DFT results

[r2SCAN] Y6BeI12 (R-3): energy above the convex hull of competing phases = 22 meV atom⁻¹
[HSE06] NaCuB3Se (I4/mmm): theoretical band-gap energy = 1.2 eV